PBEsol ΔSCF on r2SCAN+rVV10 geometries gives a C atom (bonded to 3 H and C; one of 3 alike) of intact adsorbed AlEt3 on amorphous SiO2 with 4.1 Si-CH3 per nm² (coverage 0.69 per nm²) (remark: not checked against measurements; one small patch, and a learned potential made the glass; at best metastable, as a reacted form is lower) a core-level C 1s binding-energy shift (relative to C bonded to 3 H and C in gaseous AlEt3) of -1.56 eV.